At the r²SCANh level, RbScS2 (space group P6_3/mmc) (on the lattice of CsScS2) shows a calculated electronic band gap of 2.81 eV.
At the r²SCAN+SOC level, Pb4SSeTe2 (space group R3m) (remark: doubtful: it includes the strain energy of another functional's geometry) shows an E_f of -0.36 eV atom⁻¹.